| Crystal | Space group | System | Theory | Remark | Computed bandgap energy [eV] | expt. |
|---|---|---|---|---|---|---|
| YLa₂Al₂ | Cmmm | - | HSE06 | - | 0.0 | - |
| YTeF | C2/m | - | DD-RSH-CAM | - | 1.3 | - |
| NiPtPd8Bi2 | C2/m | at 1.5 GPa | r²SCAN+SOC | - | 0.0 | - |
| MgCdSn2P2As2 | P1 | +3% uniaxial strain along [100] | HSEsol | - | 1.2 | - |
| Ga₃P₂As | C222 | fixed In₃P₂As cell | HSE06 | - | 0.3 | - |
| BaFe2C2 | I4/mmm | - | AM05 | - | 0.0 | - |
| roquesite (copper indium sulfide) | - | - | CAM-B3LYP | - | 3.8 | band gap = 1.5 eV (tetragonal, direct) |
| WMnIrRh | I4̄m2 | - | PBEsol | not the ground state | 0.0 | - |